Calculated properties

Q: What does r2SCAN give for cubic AlFe$_3$Si (space group Pm$\bar{3}$m, cubic) (remark: doubtful)?
A: The density of states N(E) averaged over approximately E$_F$ ± 0.2 eV is 0.443 states/eV per atom and the degree of spin polarisation around E$_F$ is -31.14 %.

Task: estimate the LDA result for monoclinic SeSnTeZn (space group Pm, monoclinic).
Answer: density of states N(E) averaged over approximately E$_F$ ± 0.2 eV 0.140 states/eV per atom

Task: estimate the PBE result for Sr2SnNbO6 (space group P4/mmm).
Answer: density of states N(E) averaged over approximately E$_F$ ± 0.2 eV 0.302 states/eV per atom, Hill shear modulus 73.81 GPa, modulus of elasticity (Hill average) 181.3 GPa, C11 238.9 GPa, C12 30.55 GPa and C13 54.86 GPa

Q: What does PBE give for monoclinic Mo$_3$TaW$_2$ (space group Pm, monoclinic) (+1.5% uniaxial strain along [100], other dimensions held)?
A: The density of states N(E) averaged over approximately E$_F$ ± 0.2 eV is 0.447 states/eV per atom.

Q: What does r2SCAN give for trigonal Ir$_3$Ni$_2$RuSi$_3$ (space group P3m1, trigonal) (-3% uniaxial strain along [0001])?
A: The density of states N(E) averaged over approximately E$_F$ ± 0.2 eV is 0.660 states/eV per atom.

Task: estimate the PBEsol result for monoclinic ordered Ta$_{0.5}$Nb$_{0.5}$W (space group P2/m, monoclinic) (+2% biaxial strain in the (001) plane).
Answer: density of states N(E) averaged over approximately E$_F$ ± 0.2 eV 0.698 states/eV per atom, elastic strain energy 14.02 meV/atom and average in-plane stress (tensile positive) 7.014 GPa

Task: estimate the r2SCAN result for hexagonal MnTe (space group P6$_3$/mmc, hexagonal) (+2.4% biaxial strain in the (0001) plane).
Answer: density of states N(E) averaged over approximately E$_F$ ± 0.2 eV 0.812 states/eV per atom, mean Fermi velocity ⟨v$_F$⟩ 3.580 10⁵ m/s, degree of spin polarisation around E$_F$ -39.38 % and highest spin moment of any atom 3.252 μB
In experiments on unstrained MnTe (NiAs type, P63/mmc), the ordered moment is 5 μB (for Mn).

Task: estimate the PBEsol result for NiGeC (space group F-43m).
Answer: density of states N(E) averaged over approximately E$_F$ ± 0.2 eV 0.380 states/eV per atom and mean Fermi velocity ⟨v$_F$⟩ 5.539 10⁵ m/s

Q: What does LDA give for CsCl-type AlNi (at 3 GPa)?
A: The density of states N(E) averaged over approximately E$_F$ ± 0.2 eV is 0.391 states/eV per atom and the mean Fermi velocity ⟨v$_F$⟩ is 7.297 10⁵ m/s.

Task: estimate the WC result for AlWMo (space group Imm2) (at 16 GPa).
Answer: density of states N(E) averaged over approximately E$_F$ ± 0.2 eV 0.604 states/eV per atom and mean Fermi velocity ⟨v$_F$⟩ 5.075 10⁵ m/s

Q: What does r2SCAN give for Ti2GaAl (space group Cmmm) (+1.5% biaxial strain in the (100) plane)?
A: The density of states N(E) averaged over approximately E$_F$ ± 0.2 eV is 0.720 states/eV per atom and the mean Fermi velocity ⟨v$_F$⟩ is 3.701 10⁵ m/s.

Task: estimate the LDA result for orthorhombic B$_2$CSiZn (space group Pmn2$_1$, orthorhombic) (at 1.5 GPa) (remark: doubtful: it relaxed to a cell whose proportions differ from the given one's by over 8%).
Answer: density of states N(E) averaged over approximately E$_F$ ± 0.2 eV 0.119 states/eV per atom